First-principles data

Task: estimate the ωB97M-V//PBE0-D3(BJ) result for the gas-phase reaction Al(CH3CH(CH2)CH3)2F → AlH(CH3CH(CH2)CH3)F + CH3C(CH2)CH3 (remark: this method missed its lab check on main-group barriers).
Answer: activation enthalpy at 298 K (one step) 117.6 kJ/mol

Q: What does HSE06//r2SCAN+rVV10 give for the removal of one surface atom as H2O(g) on initially bare amorphous HfO2, after adsorbing 5.0 HBr per nm² (1.20 nm² cell) (remark: not checked against measurements; a rebuilt layer, which a real surface needn't reach; an upper bound; one patch of a glass that a learned potential made)?
A: The removal energy (at the easiest site found, with any ligands taken from the surface) is 0.82 eV.

Task: estimate the DFT-r2SCAN result for a-InGaZnO (In:Ga:Zn = 2:2:1) with one O atom replaced by F (parent site O, CN = 3: Ga 1.86 Å, In 2.09 Å, In 2.23 Å, Fermi level: CBM, references: ½F₂, ½O₂) (remark: a learned potential made the glass; not checked against measurements; one site in one model).
Answer: formation energy (charge +1) -1.27 eV

Task: estimate the harmonic transition-state theory on RPBE//rev-vdW-DF2 result for the elementary step CH₃F* + * → CH₃* + F* on TaSi₂(101̄2) with Si termination.
Answer: log10 of the forward rate constant in s⁻¹ (200 °C) 3.8, log10 of the forward rate constant in s⁻¹ (300 °C) 5.2, log10 of the forward rate constant in s⁻¹ (400 °C) 6.3, log10 of the backward rate constant in s⁻¹ (300 °C, per site at unit coverages) -8.9 and log10 of the reaction probability per collision from the gas (300 °C) -9.4

Q: What does PBEsol ΔSCF on r2SCAN+rVV10 geometries give for a C atom (in C3H9Si; bonded to 3 H and Si, and to Si of the surface) of the adsorbed product of the step SiMe3(NMe2) → SiMe3* + NMe2* on beta-Si₃N₄ (0001) (clean surface) (coverage 0.67 × 10¹⁴ cm⁻²) (remark: not checked against measurements; the surface is metastable, as it has a lower form; the product may have lower forms)?
A: The core-level C 1s binding-energy shift (relative to C bonded to 3 H and Si in gaseous SiMe3(NMe2)) is 0.67 eV.

Q: What does optB88-vdW//rev-vdW-DF2 give for the elementary step SiH₄* + * → SiH₃* + H* on Cu(111) (remark: not checked against measurements)?
A: The reaction energy (each species adsorbed separately) is -0.45 eV.

Task: estimate the B2GP-PLYP-D3(BJ)//ωB97X-D3(BJ) result for electron-impact ion-pair formation from gas-phase PtCl(CO) producing PtCl⁻ and CO⁺ (remark: not checked against measurements).
Answer: thermochemical threshold energy at 0 K 14.42 eV

Task: estimate the scalar-relativistic r2SCAN result for the Ni + Tc system (two neutral atoms in free space) (lowest-energy state found, μ > 0 for Tc(δ+) polarity).
Answer: dipole moment (0.7 Å apart) 2.80 D, dipole moment (0.8 Å apart) 2.93 D, dipole moment (0.9 Å apart) 2.72 D, dipole moment (1 Å apart) 2.45 D, dipole moment (1.1 Å apart) 2.61 D and dipole moment (1.2 Å apart) 2.51 D

Task: estimate the r2SCAN with HSE06 band edges result for O on the N site (ON) in YAl₃N₄ (Cm) (chemically ordered alloy, host site 2a with 2 Al/2 Y coordination, d_avg = 1.99 Å, in the growth limit that most favors the defect, μ_O = -5.49 eV and μ_N = -2.46 eV vs. the elements) (remark: a lower state may be missing; the host itself is unstable; the chemical potentials are unsure; not checked against measurements).
Answer: formation energy with Fermi level at valence band top (charge +1) -2.52 eV, formation energy with Fermi level at valence band top (charge -1) 4.62 eV and formation energy with Fermi level in mid gap -0.66 eV

Task: estimate the scalar-relativistic Hartree-Fock result for the Ne + Ba system (two neutral atoms in free space) (unrestricted formalism, lowest electronic state obtained) (remark: the basis may hold a barely bound electron too tightly; unlike r2SCAN's).
Answer: net number of unpaired spins (0.35 Å apart) 2

Q: What does r2SCAN+rVV10//rev-vdW-DF2 give for CH3CH(CH3)C(CH3)CH3 adsorbed on Ru(0001) (remark: the same calculation in rev-vdW-DF2 missed its lab check; some starts fell apart, so it may be short-lived)?
A: The formation energy (against CH4(g) and H2(g)) is 3.35 eV.

Q: What does ωB97M(2)//PBE0-D3(BJ) give for the gas-phase reaction IrI3 + SiH4 → IrHI2 + SiH3I (remark: not checked against measurements; a ground state's spin is unsure)?
A: The reaction enthalpy at 298 K is -27.6 kJ/mol.

Q: What does r2SCAN+rVV10 give for the reaction 2 N (adatoms) → N2(g) (desorption of a group V dimer) at two adatoms in neighbouring hollows (bare N and bare N) on clean InN(0001) with N adatoms (not counting the cost of moving one adatom there from the 2×2 pattern, 1.30 nm² cell) (remark: not checked against measurements; a spin crossing wasn't calculated)?
A: The activation barrier is 1.95 eV and the reverse barrier (from the adsorbed products) is 4.58 eV.

Task: estimate the optB88-vdW//rev-vdW-DF2 result for CH* → C* + H* on Ir(111) (remark: not checked against measurements).
Answer: reaction energy (each species adsorbed separately) 0.50 eV

Q: What does optB88-vdW//rev-vdW-DF2 give for the reaction Si2H6* → SiH3SiH2* + H* on Si-terminated CoSi2(111) precovered with 6.3 CH2CHCH2 per nm² (lateral cell area: 1.12 nm²) (remark: the same calculation in rev-vdW-DF2 missed its lab check on clean surfaces' barriers; the surface itself rearranges; the layer rearranges into a higher form than its reference, and a lower one may exist; the search may have missed a lower arrangement of the layer; the barrier may be too low, as DFT didn't follow the whole path; a lower path may have been missed)?
A: The reverse activation barrier from the separately adsorbed products is 1.20 eV.

Q: What does DFT-PBEsol give for Zr-alloyed RP Sr₂TiO₄ (1 Ti → Zr per 4 f.u.) (zero-stress P4/m geometry, axes as in the high-symmetry RP parent cell, a ≤ b) (remark: not checked against measurements)?
A: The lattice constant a is 3.910 Å, the lattice constant b is 3.910 Å, the lattice constant c is 12.654 Å, the volume per formula unit is 96.72 Å³ and the mean bond angle at the anions that join octahedra is 170.7 degrees.

Task: estimate the r2SCAN molecular dynamics result for the recoil ejection of Al from the surface of pristine aluminum (110) surface (kick along the outward normal to the Al atom, which has 7 Al-Al bonds to the surface and is outermost, 0.90 nm² cell at 0 K) (remark: not checked against measurements).
Answer: outward kinetic energy left to the Al once it has escaped (estimated after a recoil of 4.102 eV) 0.14 eV and outward kinetic energy left to the Al once it has escaped (estimated after a recoil of 5.673 eV) 1.75 eV

Q: What does r2SCAN+rVV10 give for monoclinic (P21/c) ZrO2 with Sr on 3.12% of the cation sites and compensating vacancies on 1.56% of the O sites (stress-free, one quasi-random Zr31SrO63 cell) (remark: not checked against measurements)?
A: The Hill bulk modulus is 164 GPa and the Hill shear modulus is 88 GPa.

Task: estimate the PBEsol on r2SCAN+rVV10 geometries result for a t-Hf₀.₅Zr₀.₅O₂ (001) slab in vacuum (P42/nmc, 6 cation layers) (indexed on a 3.6 × 3.6 × 5.2 Å cell, Hf and Zr in alternate planes, with 1 × (3 O replaced by 2 N) on each face per 26 Å² cell) (remark: not checked against measurements).
Answer: energy of the crystal that it was cut from relative to the bulk monoclinic (P21/c) phase 106.7 meV per cation

Q: What does r2SCAN+rVV10 give for interstitial H at the coincidence interface of Al3Sc(111) with two sheets of graphene (one solute atom per 0.87 nm², matched at 3:16 surface cells, rotated by 30°, graphene strained by 1.8% and 1.8%) (remark: the same calculation in r2SCAN missed its lab check; an idealized interface, with no sites tried inside the graphene)?
A: The Rice-Wang change in the work of separation per solute atom (negative if embrittling) (solute on the Al3Sc fracture surface) is 0.02 eV and the change in the work of separation per area (solute on the Al3Sc fracture surface) is 0.00 J/m².

Q: What does r2SCAN+rVV10 give for Ce-doped t-HfO₂ (P42/nmc, 6.25% Ce on cation sites) (coherent with the (001) plane of the polar phase at +2% biaxial strain, in its own most stable orientation, one SQS supercell (Hf₃₀Ce₂O₆₄)) (remark: the tetragonal cell is distorted, and is tetragonal only on average)?
A: The volume per cation site is 34.93 Å³ and the mean in-plane stress (positive if tensile) is 0.2 GPa.

Task: estimate the LAK ΔSCF on r2SCAN geometries result for the metal atom (of those within 4 Å) whose 1s level changes most at an O vacancy (charge +2) in amorphous gallium zinc oxide with an atomic Ga:Zn ratio of 1:5 (remark: not checked against measurements; a learned potential made the glass; some sites include a lasting rearrangement of the glass).
Answer: scatter (1σ) of the core-level Zn 2p binding-energy shift (over 7 sites where that is Zn) 0.49 eV

Task: estimate the transition-state theory on HSE06-D3(BJ)//r2SCAN+rVV10 result for the reaction OH* + BuSH → SBu* + H2O (BuSH = butanethiol) on amorphous TiO₂ surface with an OH density of 4.1 nm⁻² (surface cell area 1.46 nm², p = 10 Pa) (remark: r2SCAN+rVV10 missed its lab check on sticking probabilities; one patch of a glass that a learned potential made).
Answer: log10 of the net rate per site in s⁻¹, ignoring competing reactions (150 °C) 3.2, log10 of the net rate per site in s⁻¹, ignoring competing reactions (250 °C) 3.4, log10 of the net rate per site in s⁻¹, ignoring competing reactions (350 °C) 3.2 and log10 of the net rate per site in s⁻¹, ignoring competing reactions (450 °C) 3.0

Task: estimate the detailed balance with unit sticking on r2SCAN+rVV10//rev-vdW-DF2 result for surface-bound Al(CH₃CH(CH₂)CH₃)Cl₂ on CoAl (110), Al/Co-terminated (remark: the same calculation in rev-vdW-DF2 missed its lab check on binding energies; some starts fell apart, so it may be short-lived; the slab's lower magnetic state isn't used).
Answer: log10 of the desorption rate constant in s⁻¹ (200 °C) -5.0, log10 of the desorption rate constant in s⁻¹ (300 °C) -1.1 and log10 of the desorption rate constant in s⁻¹ (400 °C) 1.7